Calculated properties

Formula  System  Method  Remark  Result
substitutional Al at a site 4.3 Å below the Rh(111) surface  -  RPBE on rescaled rev-vdW-DF2 geometries  the same calculation in rev-vdW-DF2 missed its lab check on pure metals  substitution energy (Al taken from solid Al, Rh returned to solid Rh) -1.69 eV
Si(100)-(2×1), with one Br on each dimer atom  one impact of a neutral 25 eV H atom, incident along the normal, on a line that passes 0.93 Å from Br 2.1 Å above the top and 0.70 Å from Si at the top, slab at 0 K, at the moment of the greatest force on the projectile  r²SCAN molecular dynamics  the slab is thin for this impact; one trajectory, not a mean  depth of the projectile (below the host's highest atom, negative above it) -2.33 Å
hydroxyl-covered α-Al2O3(0001) surface bearing 15.3 bridging OH groups nm⁻²  reaction O-AlMeCl* + H2O → O-AlCl(OH)* + CH4 (co-reactant's ligand exchange; following O-H* + AlMe2Cl → O-AlMeCl* + CH4; the grafted Al is bonded to one O and two OH of the surface), 1.37 nm² surface cell  transition-state theory on HSE06-D3(BJ)//r²SCAN+rVV10  r2SCAN+rVV10 missed its lab check on barriers  log10 of the rate of crossing the barrier in s⁻¹ (from the gas at 1 Torr, per free site, 100 °C) 0.6; log10 of the rate of crossing the barrier in s⁻¹ (from the gas at 1 Torr, per free site, 200 °C) 0.8; log10 of the rate of crossing the barrier in s⁻¹ (from the gas at 1 Torr, per free site, 300 °C) 1.0; log10 of the rate of crossing the barrier in s⁻¹ (from the gas at 1 Torr, per free site, 400 °C) 1.1; log10 of the rate constant of crossing the barrier in s⁻¹ (from the adsorbed state, 100 °C) 3.2; log10 of the rate constant of crossing the barrier in s⁻¹ (from the adsorbed state, 200 °C) 5.1
phosphosilicate glass (P/Si molar ratio 0.125, simulated as Si32P4O74)  reaction P-O + H2O → P-OH + H-O of one molecule with one P-O bond, mean of representative bonds, n = 3  rev-vdW-DF2 on r²SCAN+rVV10 geometries  the same calculation in r2SCAN+rVV10 missed its lab check on reaction energies; the glass is a bond-switching model  reaction energy (from the free gas and the empty glass, negative if favourable) 0.16 eV
a-Si3N4 with 4.3 NH2/nm² and 4.3 NH/nm²  reaction N-H* + CoCp(CO)2 → N-Co(CO)2* + CpH (CoCp(CO)2 = dicarbonyl(cyclopentadienyl)cobalt), supercell area 1.16 nm², p_gas = 10 Pa  transition-state theory on ωB97M-V//r²SCAN+rVV10  r2SCAN+rVV10 missed its lab check on sticking probabilities; its edge-sharing tetrahedra may be unusually reactive; one patch of a glass that a learned potential made; the slab has a lower form; with estimated vibrations  log10 of the rate constant of the reaction from the adsorbed state in s⁻¹ (250 °C) -8.2
CsCl-type RhAl(110) with 8.0 H atoms/nm², randomly deposited and annealed  averaged over 2 configurations, surface cell area 100 Å²  LAK + Boltzmann transport  the same calculation in r2SCAN missed its lab check on pure metals; a wider cell would probably scatter more  diffuseness 1 - p of electron scattering (share of drift momentum lost, 0 if specular) 0.422; added resistivity times thickness per surface of a thick film (averaged over current directions) 12.35 μΩ cm nm; added resistivity times thickness per surface of a thick film (current along [001]) 15.15 μΩ cm nm; added resistivity times thickness per surface of a thick film (current along [1-10]) 9.65 μΩ cm nm
clean (100) surface of TiN  reaction Mo(PhEt)2 → Mo(PhEt)* + PhEt* (Mo(PhEt)2 = bis(ethylbenzene)molybdenum) at a full inhibitor layer of aniline (bound by aniline → C6H6N* + ½ H2; 4.5 per nm²), supercell area 1.78 nm², p_gas = 10 Pa  transition-state theory on optB88-vdW//r²SCAN+rVV10  not checked against measurements; a structure isn't fully relaxed; a surface atom is drawn up, over an unknown barrier; from a constrained structure, not a true saddle; its electronic state is in doubt; the final products' energy is unknown; with estimated vibrations  log10 of the net rate per site in s⁻¹, ignoring competing reactions (150 °C) -56.9; log10 of the net rate per site in s⁻¹, ignoring competing reactions (250 °C) -46.4; log10 of the net rate per site in s⁻¹, ignoring competing reactions (350 °C) -39.2
self-trapped holes (a peroxide at charge +2) in amorphous In-Ga-Zn oxide (In:Ga:Zn = 3:2:1)  on atoms within a few Å of an O site at the top of the valence band, originally bonded to Zn at 1.90 Å, Ga at 1.90 Å, Zn at 1.97 Å, In at 2.18 Å, Fermi level at the conduction band minimum, against the perfect film  HSE06 (relaxed in HSE06)  a learned potential made the glass; not checked against measurements, and a related check on crystals missed; one site in one model; includes a lasting rearrangement of the glass  formation energy (charge +1) 1.68 eV